Simulation summary

When an O atom (bonded to 1 In and 2 Ga; 2.75 Å from the defect) at an O vacancy holding one H (charge -1; as H on metal; the missing O was bonded to 1 In, 1 Ga and 1 Zn; nearest metals In at 1.6 Å, Ga at 1.7 Å, Zn at 2.5 Å, Zn at 2.7 Å and Ga at 3.7 Å) in amorphous InGaZnO4 is calculated with r²SCAN (remark: not checked against measurements; a learned potential made the glass; metals trap two of the electrons, and in HSE06 such forms are almost never as stable as charge +1; without the cell's charged background, about 0.2 eV higher per unit of positive charge; with the core hole its sign may differ), the initial-state O 1s binding-energy shift (relative to its element's mean in the defect-free film) is -0.10 eV and the initial-state O 1s binding-energy shift (relative to the same atom without the defect) is -0.13 eV.